Formula	System	Theory	Remark	Rice-Wang change in the work of separation per solute atom (negative if embrittling) (solute left where the cleavage finds it) [eV]
Cr at the Σ11 (113)[1-10] symmetric tilt grain boundary in bcc Mo	one solute atom per 0.99 nm²	GGA-PBEsol	only its sign in r2SCAN was checked against measurements	0.88